Calculations on the V₅Cr₄Ni(110) surface (#123) (8.2 Å film) with BLYP (remark: doubtful: it includes the strain energy of another functional's geometry) yield a surface energy of 2.3 J/m².

With EAM (force field), we obtain for the Co₂Ag(10-11) surface (#164) (8.9 Å film) a surface energy of 1.3 J/m².

With MACE-MPA-0 (machine-learned potential), we obtain for the La₃Co₂Ga₃(010) surface (#12) (8.7 Å film) a surface energy of 1.2 J/m².

Calculations on the Hg₂ZnSTe₂(11-20) surface (#156) (8.7 Å film) with r²SCAN yield a surface energy of 0.2 J/m².

Calculations on the calcium nitride fluoride(001) surface (#227) (12.3 Å film) with PET-MAD-S 1.6 (machine-learned potential) yield a surface energy of 0.7 J/m².

With HSE, we obtain for the (110) surface of Ru2CoCuAl4 (P4mm) (10.5 Å film) (remark: doubtful: it includes the strain energy of another functional's geometry) a surface energy of 2.0 J/m².

Calculations on the Zr₃Ti₃SiAs₂(10-10) surface (#189) (12.0 Å film) with HSE (remark: doubtful: it includes the strain energy of another functional's geometry) yield a surface energy of 2.0 J/m².

With GGA-PBEsol, we obtain for the Au₄Al(100) surface (#87) (10.8 Å film) a surface energy of 1.2 J/m².

With HSE, we obtain for the diyttrium triselenide(010) surface (#15) (6.0 Å film) a surface energy of 0.5 J/m².

Calculations on the (110) surface of Pt5Ag (P4/mmm) (9.8 Å film) with MS-PBEl (remark: doubtful: it includes the strain energy of another functional's geometry) yield a surface energy of 1.9 J/m².

Calculations on the (100) surface of CePtSi (I41md) (4.1 Å film) with GAM (remark: doubtful: it includes the strain energy of another functional's geometry) yield a surface energy of 1.1 J/m².

Calculations on the (100) surface of VRu4Ge3 (I4/mmm) (8.4 Å film) with GGA-PBEsol yield a surface energy of 1.6 J/m².

Calculations on the Ta₅Ru₆Cu(001) surface (#71) (6.6 Å film) with r2SCAN+D3(BJ)+SOC (remark: doubtful: it includes the strain energy of another functional's geometry) yield a surface energy of 3.2 J/m².

Calculations on the Sc₆PdSi₂(10-10) surface (#189) (6.3 Å film) with r²SCAN yield a surface energy of 1.3 J/m².

With HSE, we obtain for the CoCu₃Al₄(110) surface (#123) (8.2 Å film) (remark: doubtful: it includes the strain energy of another functional's geometry) a surface energy of 1.2 J/m².

With r²SCAN, we obtain for the Ta₂WB₂(100) surface (#127) (9.1 Å film) a surface energy of 3.9 J/m².

Calculations on the HfTa₅Mn₆(010) surface (#65) (12.9 Å film) with GGA-PBEsol yield a surface energy of 3.2 J/m².

Calculations on the (100) surface of Al5As3Sb2 (Imm2) (8.3 Å film) with SCAN (remark: doubtful: it includes the strain energy of another functional's geometry) yield a surface energy of 0.7 J/m².

Calculations on the MgY₄Zn₂Al(10-10) surface (#166) (4.4 Å film) with r²SCAN yield a surface energy of 1.2 J/m².

Calculations on the Ta₅W₆Mo(001) surface (#71) (20.3 Å film) with HSEsol (remark: doubtful: it includes the strain energy of another functional's geometry) yield a surface energy of 3.5 J/m².

Calculations on the (11-20) surface of SnC (R-3m) (7.1 Å film) with PET-MAD-S 1.6 (machine-learned potential) yield a surface energy of 0.6 J/m².

Calculations on the Ti₂RuRh(110) surface (#225) (10.8 Å film) with GGA-PBEsol yield a surface energy of 2.2 J/m².

Calculations on the PdCu₄Zn₅(110) surface (#123) (6.3 Å film) with r2SCAN+D3(BJ) (remark: doubtful: it includes the strain energy of another functional's geometry) yield a surface energy of 1.7 J/m².

Calculations on the (100) surface of SrRuPF (P4/nmm) (10.0 Å film) with vdW-DF3-opt1 (remark: doubtful: it includes the strain energy of another functional's geometry) yield a surface energy of 1.4 J/m².